Calculated properties

With TASK, we obtain for O on C's site near the interface of SiO2 on the polar faces of 4H-SiC (3.6 Å into the 4H-SiC from interface 2, the C face, (000-1), of 4H-SiC against SiO2, at a site bonded to 4 Si) (remark: one site in one model; a metastable level in HSE06; the same calculation in HSE06 missed its lab check) a (+2/+1) charge transition level above the VBM of 4H-SiC of 1.39 eV and a (+1/0) charge transition level above the VBM of 4H-SiC of 0.47 eV.